Calculated properties

Sr4ZnO5 (Pmn21); DFT-r2SCAN; formation energy per atom: -2.69 eV per atom